With PBEsol, we obtain for tetragonal AuBi (P4/mmm) a calculated density of 14.64 g/cm³, a mean NN distance of 3.113 Å, a lattice parameter along the a axis of 3.452 Å, a lattice constant c of 3.865 Å and a mean bond length between the Bi site and its 12 nearest neighbours of 3.226 Å.
With PBEsol, we obtain for monoclinic Ba₂SnTe₃ (C2/c) (remark: doubtful) a harmonic mean of the directional hole effective masses of 1.236 mₑ.
With M06-SX, we obtain for triclinic Hf₃PtSe₈ (P1) (-3% (001) biaxial strain) a calculated lowest direct band-gap energy E_dir of 1.240 eV.
Calculations on orthorhombic CoMnO₂F₂ (Cmmm) with rVV10 (remark: not the ground state) yield a V/N of 10.8 Å^3/atom.
Calculations on Bi2Te3-type In₂Te₃ (pressurized to 1 GPa) with LDA yield a N(E) within ~0.2 eV of E_F of 0.299 states/eV per atom.
Calculations on tetragonal Nb₅WCo₄ (P4/mmm) with PET-OMat-S (machine-learned potential) (remark: doubtful: it relaxed to a cell whose proportions differ from the given one's by over 8%) yield a V/N of 15.3 Å^3/atom.
With HSE06, we obtain for tetragonal Sr₄Au₃Sb (I4/mmm) a V/N of 29.7 Å^3/atom.
Calculations on tetragonal RhCo₃Ni₂Al₆ (I4/mmm) with PBEsol yield a V/N of 11.8 Å^3/atom.
With HSE06, we obtain for triclinic Cu₄Hg₂SiGeS₄Se₄ (P1) a calculated E_g of 1.09 eV.
With r2SCAN, we obtain for Cu2CdHfSe2Te2 (Fmm2) a conduction-band effective mass of 0.60 mₑ.
With HSE06+D3(BJ), we obtain for monoclinic C₇H₄F₂Se (P2₁/m) a calculated E_g of 2.05 eV.
With Stillinger-Weber (force field), we obtain for orthorhombic ordered Hg₀.₇₅Cd₀.₂₅S (Amm2) a V/N of 25.1 Å^3/atom.
Calculations on cubic La₆C₂InSb (Fm3̄m) with MACE-MPA-0 (machine-learned potential) yield a formation enthalpy of -0.50 eV per atom.
With PBEsol, we obtain for Hf2Ir2Co2GaAl (P-4m2) a calculated density of 13.71 g/cm³, a mean NN distance of 2.654 Å, a lattice parameter along the a axis of 4.337 Å, a lattice constant c of 6.155 Å and a mean bond length between the Ga site and its 8 nearest neighbours of 2.665 Å.
With HSE06, we obtain for orthorhombic MnNiSn (Cmcm) a calculated E_g of 0.00 eV.
Calculations on tetragonal MgPdAu₆ (I4/mmm) (-2.4% (001) biaxial strain) with PBEsol (remark: doubtful: two programs disagree under PBEsol) yield a real part of the complex refractive index at 589 nm of 1.804 and a real part of the complex refractive index at 193 nm of 1.518.
Calculations on rhombohedral Zn₃Al₄Ga (R3̄m) with HSE06 yield a N(E) within ~0.2 eV of E_F of 0.266 states/eV per atom.
Calculations on cubic NaYCo₄O₈ (F4̄3m) (-1% (001) biaxial strain) with PET-OMat-S (machine-learned potential) yield a V/N of 10.7 Å^3/atom.
With TASK, we obtain for Ga2RuIr (Fm-3m) a N(E) within ~0.2 eV of E_F of 0.236 states/eV per atom.
With PBEsol, we obtain for monoclinic RuNiCo₄ (C2/m) a V/N of 11.7 Å^3/atom.
Calculations on tetragonal Ba₂NiF₆ (I4/mmm) with PBEsol yield a net spin moment of 0.22 μ_B/atom.
With HSE06, we obtain for monoclinic Cs₄Rb₄ZnHgBi₄ (C2/m) a V/N of 55.1 Å^3/atom.
Calculations on hexagonal ZnSe (P6₃/mmc) with PBEsol+SOC yield a N(E) within ~0.2 eV of E_F of 0.158 states/eV per atom.
With r2SCAN, we obtain for trigonal Ag₂CuIn (P3m1) (pressurized to 8 GPa) a V/N of 16.2 Å^3/atom.
Calculations on Y4Hf3 (I4/mmm) (+3% biaxial strain in the (001) plane) with rMS-RPBEl (remark: doubtful: the average over energy may be far from the value at the Fermi level itself, and can even change the other way) yield a N(E) within ~0.2 eV of E_F of 1.661 states/eV per atom.
With CHGNet 0.3.0 (machine-learned potential), we obtain for rhombohedral YNi₂TaO₆ (R3) (remark: without LO-TO splitting) a highest Γ-point phonon frequency of 643 cm^-1.
With PBEsol, we obtain for tetragonal TiPtGe (P4/nmm) a V/N of 18.2 Å^3/atom.
Calculations on monoclinic BaAgNiAl₅ (C2/c) with MACE-MPA-0 (machine-learned potential) yield a formation enthalpy of -0.31 eV per atom.
With rMS-RPBEl, we obtain for monoclinic RhSnTe (P2₁/c) (remark: doubtful: the gap is so narrow that the bands may be inverted) a harmonic mean of the directional hole effective masses of 0.248 mₑ.
Calculations on LaCr2Ga2 (I4/mmm) with PBEsol yield a formation enthalpy of -0.06 eV per atom.
With PBEsol, we obtain for triclinic Cd₂Sn₂HgTe₅ (P1̄) (P1̄ ordered phase, 56% dissimilar pairs) a N(E) within ~0.4 eV of E_F of 0.277 states/eV per atom and an energy relative to the ordered C2/m structure of -0.504 meV/atom.
Calculations on FePd8Cu2 (C2/m) (+2% biaxial strain in the (001) plane) with MACE-MPA-0 (machine-learned potential) yield a V/N of 15.0 Å^3/atom.